Simulation summary

Calculations on the (010) surface plane of Li2TlCl3 (Immm) (10.2 Å thin film) with DFT-PBEsol yield a surface energy of 0.14 J m-2.